formula; symmetry; case; functional; remark; result
hafnium tin carbide MAX phase; -; (0001) surface; r2SCAN; -; H adsorption energy (r2SCAN) -1.58 eV
Ni7B3; P63mc; -; r2SCAN; -; "H adsorption energy (r2SCAN) -0.556 eV; r²SCAN adsorption energy of CO -1.95 eV; r2SCAN adsorption energy of H relative to that of CO 1.39 eV"
Hf3Bi2Sb; Cmcm; (010) surface; r2SCAN; -; "H adsorption energy (r2SCAN) -1.18 eV; S adsorption energy (r2SCAN) -2.71 eV; r2SCAN-calculated ΔΔE_ads(H − S) 1.53 eV"
NbGaGe; Fdd2; slab: large; r2SCAN; -; "H adsorption energy (r2SCAN) -0.49 eV; N adsorption energy (r2SCAN) -1.24 eV; r2SCAN-calculated ΔΔE_ads(H − N) 0.75 eV"
Cu5Al5Pb2; Cmmm; (010) surface, slab: large; r2SCAN; -; H adsorption energy (r2SCAN) -0.306 eV
ScZr2N3; Immm; -; r2SCAN; -; "H adsorption energy (r2SCAN) -0.25 eV; r²SCAN adsorption energy of OH -1.664 eV; r2SCAN adsorption energy of H relative to that of OH 1.41 eV"
Cu3Te2; P4mm; -; r2SCAN; +0.40 eV on another face; H adsorption energy (r2SCAN) 0.654 eV
ErWC2; Pnma; (101) surface; r2SCAN; -; H adsorption energy (r2SCAN) -1.25 eV
Co19Si8B4; C2; (111) surface; r2SCAN; -; "H adsorption energy (r2SCAN) -0.56 eV; r²SCAN adsorption energy of CH3 0.05 eV; r2SCAN adsorption energy of H relative to that of CH3 -0.61 eV"
Zr5Si3N; P63/mcm; (11-22) surface; r2SCAN; -; H adsorption energy (r2SCAN) -1.23 eV
MnP-type platinum monogermanide; -; (111) surface, slab: large; r2SCAN; -; "H adsorption energy (r2SCAN) -0.53 eV; O adsorption energy (r2SCAN) 0.05 eV; r2SCAN-calculated ΔΔE_ads(H − O) -0.58 eV"
ErPtGa; Pnma; (210) surface; r2SCAN; -; "H adsorption energy (r2SCAN) -0.61 eV; S adsorption energy (r2SCAN) -2.279 eV; r2SCAN-calculated ΔΔE_ads(H − S) 1.67 eV"